Computed values

With optB86b-vdW, we obtain for LiSbO2 (space group C2/c, #15) a formation energy per atom of -1.68 eV/atom.
Calculations on CsRb2BiV2O8 (space group P-3m1, #164) with r²SCAN yield a cell volume per atom of 18.4 Å^3/atom.
Calculations on the (001) face of Ba2CuO2At (space group Pmmn, #59) with r2SCAN+rVV10 yield an ionization potential (IP) of 4.44 eV.
Calculations on CaMg2Al20 (space group P4/nmm, #129) (compare: mixture) with DFT-LDA yield a LDA equilibrium volume of 16.98 Å^3/atom and an E_form calculated within the LDA of -0.031 eV/atom.